First-principles data

formula & system & method & remark & infrared intensity (per cell, field normal to the surface) [km/mol] \\
\hline
a-SiO$_{2}$ with 4.1 surface OH sites per nm² & band of the symmetric Ru-C stretch of CH bonded to two C and Ru (mixed with the Ru-O stretch of OH bonded to Ru and Si; one mode per cell) at the reacting site before the step O-H* + O-Ru(C5H5)* → (O)2Ru* + CpH (earlier: RuCp2 binds at O-H and loses Cp as CpH), 1.5 nm² cell & r²SCAN+rVV10 & not checked against measurements; one small patch, and a learned potential made the glass; less sure, as it couples to atoms that were held & 0.5 \\